Simulation summary

We ran RPBE on Zr_Si–V_Si defect complex in Zr2Si in #140 (remark: the same calculation in r2SCAN missed its lab check on diffusion in compounds) and found that its defect formation energy (effective), E_f^eff, for the on-stoichiometry crystal at 300 °C is 5.00 eV.